Task: estimate the rev-vdW-DF2 result for a 2-atom Pd cluster adsorbed on Si(111) whose top Si atoms each carry one CH$_{3}$ (lowest form found, unreacted with the surface) (remark: the same calculation in r2SCAN+rVV10 missed its lab check; an atom lies within the surface; a much lower form may have been missed; rests on an intact structure that is metastable against reacting with the surface; a lower structure may have been missed; the heaped form may be barely stable, or a saddle).
Answer: energy per atom relative to the bulk metal 2.46 eV and cohesive energy per atom of the adsorbed cluster, including its bonding to the surface, vs. free atoms (positive = bound) 1.56 eV

Task: estimate the rev-vdW-DF2//r2SCAN+rVV10 result for the reaction HfCl4 → HfCl3* + Cl* at a full inhibitor layer of iodoethane (bound by EtI → C2H5* + I*; 1.7 per nm²) on amorphous HfO$_{2}$ with 6.7×10¹⁴ OH/cm² (1.19 nm² cell) (remark: not checked against measurements; one patch of a glass that a learned potential made).
Answer: apparent activation energy relative to the separated reactants -0.47 eV, activation energy E$_{a}$ referenced to the adsorbed state 0.92 eV, transition-state destabilization by the inhibitor (positive if raised), inhibited minus uninhibited surface at their respective best sites 1.29 eV and reaction energy with the products still adsorbed, referenced to the separated reactants -0.93 eV

Q: What does RPBE-D3//r2SCAN+rVV10 give for PH$_{3}$ on the 2×1 Ge(100) surface, each dimer half OH- and half H-terminated, with the OH ends all on one side of the row (coverage 0.78 per nm², intact) (remark: not checked against measurements)?
A: The E$_{slab}$+ads − E$_{slab}$ − E$_{ads}$,free is -0.31 eV.

Task: estimate the r2SCAN + spin-orbit coupling result for BaPd$_{4}$B (Pnma) (r2SCAN structure, axes b < a < c).
Answer: ρλ along the a axis at constant λ 19.4 ×10⁻¹⁶ Ω m², ρλ along the b axis at constant λ 34.9 ×10⁻¹⁶ Ω m², c-axis ρ₀λ figure of merit in the constant-mean-free-path approximation 61.9 ×10⁻¹⁶ Ω m² and ρλ (constant λ, from direction-averaged σ) 31.1 ×10⁻¹⁶ Ω m²

Q: What does transition-state theory on RPBE with r2SCAN+rVV10's prefactor give for a lone Au adatom on stepped Cu(111) at the B step (triangular microfacet) (remark: the same calculation in r2SCAN+rVV10 missed its lab check on barriers; the prefactor is assumed, and may be tenfold off)?
A: The k$_{ex}$,down per path (T = 25 °C) is 6.5e+07 s⁻¹, the k$_{ex}$,down per path (T = 100 °C) is 4.6e+08 s⁻¹, the k$_{ex}$,down per path (T = 250 °C) is 4.4e+09 s⁻¹ and the k$_{ex}$,down per path (T = 400 °C) is 1.5e+10 s⁻¹.

Q: What does PBEsol on HSE06 geometries give for Fe at the In position in bixbyite In$_{2}$O$_{3}$ (charge 0, spin 5/2, on the In site with 6 O at a mean 2.19 Å, about C2 symmetry, nucleus: In with 6 O at 2.12 to 2.24 Å, 3.35 Å from the atom with the most spin, mean of 2 alike) (remark: the isotropic part lacks core polarization)?
A: The isotropic part of the ¹¹⁵In hyperfine interaction is 2.29 MHz and the ¹¹⁵In anisotropic HF coupling A$_{aniso}$ (A∥ = A$_{iso}$ + 2A_aniso) is 0.48 MHz.

Q: What does r2SCAN-D4/SMD//B3LYP-D4 with no outer waters give for the aqueous equilibrium [Cr(H2O)6]³⁺ + C6H5O7³⁻ ⇌ [Cr(C6H5O7)(H2O)3] + 3 H2O (ligand, in any protonation state: citrate) (remark: the same calculation in ωB97M-V/SMD missed its lab check; the method's mean absolute error on like measurements is 8.8 log units)?
A: The binding constant expressed as log10 K at 25 °C is 42.9.

Task: estimate the RPBE//r2SCAN+rVV10 result for the reaction H* + H* → H2(g) (recombinative desorption) at the two atoms of one dimer (Ge-H and Ge-H) on H-covered Ge$_{0.875}$Sn$_{0.125}$(001)-2×1, coherently strained to Ge (−1.9% in-plane strain) (2.56 nm² cell) (remark: r2SCAN+rVV10 missed its lab check on barriers; one random arrangement of the alloy).
Answer: E$_{act}$ 1.85 eV and energy barrier of the reverse surface reaction, from adsorbed products 1.13 eV

Task: estimate the RPBE//rev-vdW-DF2 result for the reaction Al(CH3)* + H* → Al* + CH4* on Al-terminated θ-CuAl2(001) (remark: a lower minimum lies just before the saddle).
Answer: activation barrier from reactants adsorbed at infinite separation 1.43 eV

Q: What does r2SCAN + T-matrix and Boltzmann transport give for Sc at the C position in 3C-SiC (charge +3, Sc relaxed off the site, like an interstitial beside a vacancy, no free-carrier scattering) (remark: this method missed its lab check on dopants that give free carriers; the defect's scattering is probably a little low; rough, as an atom is too loosely held to be harmonic)?
A: The defect density required to reduce the lattice thermal conductivity by 10% at 300 K is 1.6e+18 per cm³ and the defect density required to reduce the lattice thermal conductivity by 50% at 300 K is 2.3e+19 per cm³.

Q: What does RPBE//rev-vdW-DF2 give for CH$_{3}$C(CH$_{2}$)CH$_{3}$* dissociation to CH$_{3}$C(CH$_{2}$)CH$_{2}$* + H* at the (110) surface of molybdenum?
A: The barrier height from the adsorbed reactant to the transition state is 0.47 eV and the energy of the activated complex relative to the reactant in the gas phase is 0.10 eV.

Q: What does PBEsol give for tetragonal (P42/nmc) ZrO2 with Sr on 3.12% of the cation sites and compensating vacancies on 1.56% of the O sites (clamped to the polar phase's (001) plane at 0% biaxial strain, in its own lowest orientation, one quasi-random Zr31SrO63 cell) (remark: not checked against measurements; the tetragonal cell is distorted, and is tetragonal only on average)?
A: The orientationally averaged ε$_{∞}$ is 5.41.

Q: What does transition-state theory on optB88-vdW//r2SCAN+rVV10 give for the reaction HfCl4 → HfCl3* + Cl* at a full inhibitor layer of trimethoxy(propyl)silane (bound by Si(nPr)(OMe)3 → SiC5H13O2* + CH3O*; 1.3 per nm²) on bare C54-TiSi2(001) (1.57 nm² cell, gas at 10 Pa) (remark: not checked against measurements; from a constrained structure, not a true saddle; the inhibitors move aside, over an unknown barrier; the slab has a lower form; with estimated vibrations)?
A: The log10 of the reverse rate constant in s⁻¹ at 250 °C is 9.6 and the log10 of the reaction probability per impingement at T = 250 °C is 0.0.

Task: estimate the r2SCAN+rVV10 result for the reaction Cu* + HCOOH(g) → Cu vacancy holding 1 H + Cu(HCOO)(g) at a top Cu atom (originally bonded to 1 O) on (111)-oriented Cu$_{2}$O with a clean surface (1.24 nm² cell) (remark: this method missed its lab check on which materials etch; its electronic state is in doubt).
Answer: overall reaction energy, normalized per atom removed 2.36 eV

Task: estimate the r²SCAN result for an O atom (bonded to 1 In, 2 Ga and 1 Zn; 3.77 Å from the defect) at an O vacancy holding two H (charge 0; as two H on metals; the missing O was bonded to 3 Ga; nearest metals Ga at 1.6 Å, Ga at 2.1 Å, Ga at 2.8 Å, Ga at 2.9 Å and Zn at 3.3 Å) in amorphous InGaZnO$_{4}$ cooled from the melt at 3 K/ps (remark: such values missed their lab check; a learned potential made the glass; includes a lasting rearrangement of the glass).
Answer: ¹⁷O quadrupolar coupling constant C_Q -2.48 MHz and electric-field-gradient (EFG) asymmetry η 0.72

Task: estimate the rev-vdW-DF2 result for O_Si in TaSi$_{2}$(10$\bar{1}$2) (Si termination, depth 0.4 Å) (O relaxes off the site) (remark: this method missed its lab check on pure metals).
Answer: incorporation energy of O in place of Si (vs. gaseous H$_{2}$O less H$_{2}$ for O, crystalline Si for the removed atom) -0.66 eV and E$_{segr}$ from a like site at 4.2 Å depth to this site (negative if exothermic) -3.26 eV

Q: What does PBEsol ΔSCF on r2SCAN+rVV10 geometries give for a C atom (in C4F6; bonded to F and 2 C, and to Si of the surface) of reacted hexafluorobutadiene (turned into C5H3F6 (with CH3 from the slab, on Si)) on trimethylsilylated α-cristobalite SiO$_{2}$(101) (2.4 OSiMe3/nm², 2.4 OH/nm²) (coverage 0.61 per nm²) (remark: not checked against measurements; one of several forms of this termination; other products may be lower)?
A: The core-level C 1s binding-energy shift (relative to C bonded to 2 C and F in gaseous C4F6) is -2.11 eV.

Q: What does r2SCAN on r2SCAN+rVV10 geometries give for an O atom (in C5H7CuO2; bonded to C and Cu) of the adsorbed product of the step Cu(acac)2 → Cu(acac)* + acac* on clean Ru(0001) (coverage 0.99 per nm²) (remark: the product may have lower forms)?
A: The O Bader charge (ground state) is -1.20 e, the QTAIM charge of O in the presence of the core hole, including the hole's charge is -0.75 e and the extra electrons in the adsorbate's Bader volumes with the core hole relative to the ground state (overestimate of charge transfer) is 0.88.

Q: What does r2SCAN+rVV10 on rescaled PBEsol geometries give for the (223) surface of Ir (Fm-3m) (unreconstructed, vicinal to (111)) (remark: not checked against measurements)?
A: The WF is 5.5 eV.
Measurements on Ir (fcc, Fm-3m) find a work function of 5.3 eV (polycrystal).

Q: What does transition-state theory on HSE06-D3(BJ)//r2SCAN+rVV10 give for the reaction N-H* + Ru(EtCp)(dmpd) → N-Ru(EtCp)* + Hdmpd (Ru(EtCp)(dmpd) = (2,4-dimethylpentadienyl)(ethylcyclopentadienyl)ruthenium) at a full inhibitor layer of acetylacetone (enol) (bound by Hacac + NH2* → C5H7O2* + NH3; 3.4 per nm²), less one molecule per cell, on amorphous Si$_{3}$N$_{4}$ with surface densities of 4.3 NH$_{2}$ and 4.3 NH per nm² (1.16 nm² cell, gas at 10 Pa) (remark: not checked against measurements; a higher saddle may lie on the way; crowded by its periodic images; from a constrained structure, not a true saddle; its edge-sharing tetrahedra may be unusually reactive; one patch of a glass that a learned potential made; the constraint may raise the top; the separated products may be too high; the slab has a lower form; with estimated vibrations)?
A: The log10 of the net rate per site in s⁻¹ at 150 °C, ignoring competing reactions is -29.8, the log10 of the net rate per site in s⁻¹ at 250 °C, ignoring competing reactions is -24.4 and the log10 of the net rate per site in s⁻¹ at 350 °C, ignoring competing reactions is -20.7.

Task: estimate the r2SCAN+rVV10 result for H adatom on a bare Ti(0001) slab (coverage 0.84 per nm²) (remark: the slab's magnetism is unchecked; the slab's magnetism is probably much exaggerated).
Answer: d$_{min}$(H_ads-Ti_surf) 1.97 Å

Task: estimate the r2SCAN+rVV10 result for polar orthorhombic ZrO$_{2}$ (S.G. 29, Pca21), 3.12% O site vacancies, uncompensated ((001) film at -2% biaxial strain, Zr32O62 cell).
Answer: ECN of Zr 6.5, mean bond length around Zr 2.128 Å, ECN of O 3.4 and mean bond length around O 2.126 Å

Q: What does r²SCAN give for a Zn atom (bonded to 4 O at 1.91 to 2.02 Å) (the lower in coupling of 2 such) in amorphous In-Ga-Zn-O (In:Ga:Zn = 1:3:6) (defect-free, quenched sample 1) (remark: such values missed their lab check; a learned potential made the glass)?
A: The ⁶⁷Zn quadrupolar coupling constant C_Q is -19.9 MHz and the electric-field-gradient (EFG) asymmetry η is 0.79.

Q: What does r²SCAN give for ZB GaN containing 33.3% magnesium and 16.7% niobium (cation basis) (stress-free, one quasi-random Ga24Mg16Nb8N48 cell) (remark: not checked against measurements)?
A: The ΔE relative to wurtzite is 58.4 meV per formula unit.